- BaMg4In8 (C2/m, #12), neutral N_i center, 26-atom simulation cell, with respect to the elemental phases: PET-OMAD-S (machine-learned potential) (remark: doubtful) defect formation energy 0.2 eV